EAM (force field) run on Co2Al [P-3m1] finished: bulk modulus = 163 GPa
GGA-PBE run on MnNiSb₂ [P3̄m1, trigonal] (remark: not the ground state) finished: computed band gap = 0.00 eV
WC run on FePtMn2 [F-43m] finished: net moment = 1.94 μB/atom
GGA-PBEsol run on AsGaInP [P3m1, trigonal], at 4 GPa finished: lowest optical phonon at the zone centre (negative if imaginary) = 38.29 cm⁻¹